Simulation summary

At the PBEsol ΔSCF on r2SCAN+rVV10 geometries level, an O atom (in O4Ru; bonded to Ru, and to 2 Si of the surface; O-Ru 2.17 Å, O-surface Si 1.67 to 1.68 Å; one of 2 alike) of reacted RuO4 (split into Ru (on Si) and 4 × O (on Si)) on chlorine-passivated Si(100)-2×1 surface with a single Cl on every dimer atom (surface coverage 0.85 nm⁻²) (remark: not checked against measurements; other products may be lower) shows an O 1s core-electron binding energy shift (ΔCEBE) relative to O bound to Ru in an isolated RuO4 molecule of -1.57 eV.
At the CCSD(T)//ωB97X-D3(BJ) level, the gas-phase ion-pair formation e⁻ + Ir(allyl) → Ir⁻ + allyl⁺ + e⁻ (remark: not checked against measurements; some of this molecule's thresholds have a large triples correction; includes a large, rough spin-orbit shift) shows a 0 K thermochemical threshold energy of 9.71 eV.
According to rev-vdW-DF2//r2SCAN+rVV10, SiMe3(OEt) adsorbed on dried amorphous SiO2, with strained, exposed Si and 1.4 free OH per nm² (coverage 0.69 per nm², intact) (remark: the same calculation in r2SCAN+rVV10 missed its lab check; one small patch, and a learned potential made the glass; the surface is metastable, as it has a lower form) has an adsorption energy E_ads (negative = exothermic) of -1.46 eV.
According to RPBE//r2SCAN+rVV10, the reaction O-H* + Hf(NEtMe)4 → O-Hf(NEtMe)3* + HNEtMe (first ligand exchange) on hydroxylated wurtzite ZnO(10-10), with 3.0 terminal OH, 3.0 bridging OH and 3.0 H2O per nm² (1.34 nm² slab cell) (remark: not checked against measurements) has an adsorption energy before reaction (negative if bound) of 1.32 eV, a reaction energy ΔE, separated reactants → separated products of -0.25 eV, a reaction energy at the most stable site found, from separated reactants to separated products of -0.40 eV and an energy of the adsorbed products relative to the separated reactants, before desorption of 0.96 eV.
According to B2GP-PLYP-D3(BJ)//ωB97X-D3(BJ), the gas-phase dissociation AlMePh → AlPh + CH3 (remark: not checked against measurements) has a bond cleavage energy at 0 K of 1.84 eV.
At the RPBE level, C diffusion in bulk fcc Rh (remark: the same calculation in r2SCAN missed its lab check) shows an activation enthalpy of diffusion, including any defect formation enthalpy of 1.54 eV.
According to r2SCAN, a Ga atom (bonded to 4 O; 3.31 Å from the defect) at an O vacancy (charge 0; the missing O was bonded to 2 In and 1 Ga; nearest metals Ga at 1.6 Å, In at 1.8 Å, In at 2.4 Å, Ga at 3.3 Å and Zn at 3.4 Å) in amorphous InGaZnO4 (cooled at 3 K/ps) (remark: such values missed their lab check; a learned potential made the glass) has a C_Q(⁷¹Ga) of -17.6 MHz and an EFG tensor asymmetry of 0.61.
According to ωB97M-V//ωB97X-D3(BJ), the product adduct in the gas-phase ligand-exchange reaction of BCl3 with AlI3 to give BCl2I and AlClI2 (2S+1 = 1) (remark: not checked against measurements) has a H(298 K) − ΣH(free reactants, 298 K) of -15.1 kJ mol⁻¹.
According to PBEsol on rescaled r2SCAN geometries, an unsupported (110) film with a thickness of 0.81 nm, made of cubic AlNi [Pm-3m, no. 221] (4-layer slab at 300 K, current in the [1-10] direction) (remark: not checked against measurements) has a ballistic electrical conductance per unit transverse length of 11.3 G₀/nm, a ballistic conductance per unit area of 1.08 ×10¹⁵ S/m², a ballistic conductance per area normalized to the bulk value of 1.05 and a ratio of electrical conductivity to that of the bulk for a common constant relaxation time of 0.917.
According to r2SCAN+rVV10, the reaction Si-Si + HF → Si-F + H-Si of one molecule with one Si-Si bond in hydrogenated amorphous Si network (H12Si108) in which 10% of the atoms are H (at one 2.36 Å bond picked as typical, with the attacked Si bonded to 4 Si, and the leaving Si to 4 Si at angles of 88°, 102° and 111° to the bond, before the molecule comes) (remark: a learned potential made the glass) has a q_Bader(attacked Si) of 0.00 e and a Bader charge on the leaving Si atom of 0.04 e.
According to RPBE//r2SCAN+rVV10, 4H-SiC(0001), with one H on each top Si atom, after adsorbing 6.1 O per nm² (0.98 nm² cell) (remark: a rebuilt layer, which a real surface needn't reach; on the hexagonally stacked one of this polytype's two terraces; r2SCAN+rVV10 missed its lab check on level shifts; this coverage is unstable against its neighbours, or a lower structure was missed) has an E_vac(modified) − E_vac(unmodified), each relative to the potential deep in the slab of -2.06 eV.
At the RPBE level, a lone copper adatom on a pseudomorphic Rh monolayer film on Ir(111) (remark: not checked against measurements; the added element's arrangement is assumed) shows an activation energy for adatom hopping along the easiest direction of 0.106 eV.
According to r2SCAN+rVV10, the (010) surface of NiSi (indexed in Pnma with b as the shortest axis), initially clean, following adsorption of 14.2 fluorine atoms per nm² (lateral cell area of 1.13 nm²) (remark: a rebuilt layer, which a real surface needn't reach; from a provisional projection; the starting surface has a lower form) has an initial-state average ICOHP of the back bonds to Si left unbroken, for surface Ni that gains 2 added F neighbors of -2.35 eV and a final-state average ICOHP of the unbroken back bonds to Si of surface Ni atoms having 2 added F neighbors of -2.16 eV.
According to rev-vdW-DF2 on r2SCAN+rVV10 geometries, one Ti atom on suspended single-layer 1H-WS2 with two adjacent S2 double vacancies, each an empty column (remark: not checked against measurements; assumes that the spin changes freely; leaving the opening costs more) has a ΔE‡ for passage through the sheet, relative to the landing site of 2.98 eV.
At the HSE06 on r2SCAN geometries level, an In atom (neighbours O at 2.09, 2.10, 2.13, 2.14 and 2.16 Å; nearest metal Zn at 3.28 Å; 5.2 Å from the defect) at an O vacancy (charge +1; the missing O was bonded to 1 In, 1 Ga and 2 Zn; nearest metals Ga at 2.0 Å, Zn at 2.1 Å, Zn at 2.3 Å, In at 2.6 Å and Ga at 3.3 Å) in amorphous 3:1:2 indium-gallium-zinc oxide (remark: a learned potential made the glass; this form is never the stable one in HSE06) shows a s-orbital spin population in the atom's PAW sphere of 0.002 electrons, a p spin population ρp inside the atom's PAW sphere of 0.001 electrons and a d-orbital spin population in the atom's PAW sphere of 0.000 electrons.
According to transition-state theory on ωB97M-V//r2SCAN+rVV10, the reaction O-H* + InMe3 → O-InMe2* + CH4 (first ligand exchange) on hydroxylated α-Al2O3(0001), with 15.3 bridging OH per nm² (1.37 nm² cell) (remark: r2SCAN+rVV10 missed its lab check on barriers) has a log₁₀ of the rate of crossing the barrier from the gas, per free site, in s⁻¹, at p = 1 Torr and T = 200 °C of 0.6, a log₁₀ of the rate of crossing the barrier from the gas, per free site, in s⁻¹, at p = 1 Torr and T = 300 °C of 0.4, a log₁₀ of the rate of crossing the barrier from the gas, per free site, in s⁻¹, at p = 1 Torr and T = 400 °C of 0.2, a log10 k_ads→TS (k in s⁻¹) at 100 °C of -1.5, a log10 k_ads→TS (k in s⁻¹) at 200 °C of 1.5 and a log10 k_ads→TS (k in s⁻¹) at 300 °C of 3.5.
At the r2SCAN with semicore states level, an O atom (bonded to 3 Zn at 1.93 to 1.96 Å) in amorphous Ga-Zn-O with Ga:Zn = 1:5 (quenched structure 1, no defects) (remark: such values missed their lab check; a learned potential made the glass) shows a ¹⁷O QCC (C_Q) of 4.31 MHz.
According to r2SCAN, wurtzite AlN doped with Hf (18.8% of cation sites), charge-compensated by cation vacancies (6.25% of cation sites) (0 GPa, one Al36Hf9N48 quasirandom supercell, spatially uniform +P to −P switching through P6_3/mmc) (remark: not checked against measurements) has a switching barrier Eb of 105.6 meV per formula unit, an E_reversed − E_initial (dopants fixed in place) of 10.6 meV per formula unit and a half the switched polarization along c of 111.5 μC/cm2.
At the r2SCAN+rVV10 level, a hexagonal wurtzite AlN(0001) slab between the Ti-terminated (111) surfaces of two TiN electrodes shorted together (MFM stack with abrupt interfaces, single-domain FE of 6 cation layers, rock-salt-phase TiN strained to the FE lattice) (remark: not checked against measurements; the film is so thin that its interfaces distort its middle) shows a Pz(film center)/Pz(bulk) of 101 %.
According to r2SCAN, an O atom (neighbours Ga at 1.85 Å (which has 3 O), Ga at 1.88 Å (4 O), Zn at 1.98 Å (5 O); 2.97 Å from the defect) at an O vacancy (charge +1; the missing O was bonded to 1 In, 1 Ga and 1 Zn; nearest metals Ga at 2.1 Å, In at 2.1 Å, Zn at 2.5 Å, Zn at 3.2 Å and Ga at 3.4 Å) in amorphous In-Ga-Zn oxide (In:Ga:Zn = 1:3:6) (remark: not checked against measurements; a learned potential made the glass; this form is never the stable one in HSE06) has a ¹⁷O isotropic hyperfine coupling constant of -69.4 MHz, a principal ¹⁷O HFCC (smallest in magnitude) of -58.1 MHz, an intermediate-magnitude ¹⁷O A-tensor principal component of -58.5 MHz and an oxygen-17 principal hyperfine parameter A of largest magnitude of -91.4 MHz.
According to scalar-relativistic ωB97M-V, an isolated pair of neutral Rh and La atoms (lowest electronic state found, head-on collision, by centre-of-mass energy) (remark: not checked against measurements) has an apsis of the collision at 1000 eV of 0.718 Å and an apsis of the collision at 3000 eV of 0.521 Å.
At the r2SCAN level, O vacancy decorated with 2 H atoms near the amorphous SiO2/amorphous InGaZnO4 interface (distance from interface 1 into the amorphous SiO2: 5.6 Å) (remark: one site in one model; one charge is only metastable; the passivant doesn't stay bonded at the defect; includes a wider rearrangement of the stack; an unsure charge correction; the same calculation in HSE06 missed its lab check) shows an Et − Ev (+4/+3), a-InGaZnO4 of 3.35 eV and an Et − Ev (+4/+2), a-InGaZnO4 of 1.71 eV.
At the rev-vdW-DF2//r2SCAN+rVV10 level, restructured pre-fluorinated rutile TiO2(110) carrying terminal and bridge-bonded F, following adsorption of 1.7 HF molecules per nm² (lateral cell area of 1.15 nm²) (remark: a rebuilt layer, which a real surface needn't reach; sensitive to the slab's thickness) shows an E_vac(modified) − E_vac(unmodified), each relative to the potential deep in the slab of -0.39 eV.
At the r2SCAN level, a free-standing [2-1-10] nanowire (d = 0.48 nm) of hexagonal TaSi2 [P6222, no. 180] (Ta2Si4 per period, 6 atoms in total) (remark: not checked against measurements; partly reconstructed from the ideal cut) shows an energy ΔE above the bulk crystalline phase (T = 0 K) of 1.475 eV/atom and an excess energy normalized by the nominal surface area at 0 K of 1.97 J/m^2.
At the r2SCAN+rVV10 level, oxygen occupying one chlorine site in a single layer of β-ZrNCl in vacuum (remark: such values missed their lab check) shows a charge-state transition level (2+/1+) referenced to the VBM of -0.44 eV, a charge-state transition level (2+/1+) under the CBM of 2.63 eV, a defect level ε(+2/+1) with respect to the vacuum level of -7.39 eV, a charge-state transition level (1+/1-) referenced to the VBM of 0.31 eV, a charge-state transition level (1+/1-) under the CBM of 1.88 eV and a defect level ε(+1/-1) with respect to the vacuum level of -6.64 eV.
According to optB88-vdW//r2SCAN+rVV10, the reaction [C4H10N]* + MoCl5 → Cl* + [C4H10N]MoCl4* at a full inhibitor layer of butylamine (bound by BuNH2 → C4H10N* + ½ H2; 5.9 per nm²), less one molecule per cell, on clean (110) surface of molybdenum (lateral cell area: 1.54 nm²) (remark: not checked against measurements; its electronic state is in doubt) has a reaction energy from the separated reactants to the adsorbed products of -3.70 eV.
At the HSE06 on r2SCAN geometries level, W-doped InGaZnO4 (R3m, 11.1% of Ga sites substituted, 1.4×10²¹ cm⁻³) (non-SOC calculation, crystal with distinct Ga and Zn layers, ordered array of charge-neutral dopants, local symmetry Cs, undoped lattice constants from r2SCAN) (remark: not checked against measurements; another form is close in energy, and other methods may prefer it) shows a penetration of the Fermi level into the conduction band of 1.327 eV.
At the HSE06 on r2SCAN+rVV10 geometries level, wurtzite Al0.67Sc0.33N with Zn on 6.25% of the cation sites and compensating vacancies on 2.08% of the N sites (stress-free, one quasi-random Al29Sc16Zn3N47 cell, lowest unconstrained path found for polarization reversal in 48 formula units) shows a calculated band gap Eg (at the transition state) of 2.51 eV.
According to r2SCAN, a Zn atom (bonded to 4 O; 3.50 Å from the defect) at interstitial H (charge +1; as a hydroxyl; nearest metals Zn at 2.3 Å, Zn at 2.4 Å, Zn at 2.4 Å, Zn at 2.6 Å and Zn at 2.6 Å) in amorphous In-Zn-O with In:Zn = 1:3 (remark: such values missed their lab check; a learned potential made the glass) has a ⁶⁷Zn NMR quadrupolar coupling parameter C_Q of -19.5 MHz and an EFG tensor asymmetry of 0.86.
According to PBE0-D3(BJ)//ωB97X-D3(BJ), the reaction SiF2(OSiH3)(g) → SiF2(g) + SiH3O(g) (remark: not checked against measurements) has a bond cleavage energy at 0 K of 3.64 eV.
According to ωB97X-D3(BJ), gaseous AlMe2Et⁺ (doublet, cation of: ethyldimethylaluminium) has a zero-point vibrational energy of 3.651 eV.
At the PBE0-D3(BJ)//ωB97X-D3(BJ) level, the gas-phase dissociative ionization e⁻ + MoO2Cl(OMe) → MoO2Cl⁺ + OCH3 + 2 e⁻ (remark: not checked against measurements) shows a 0 K thermochemical threshold energy of 13.40 eV.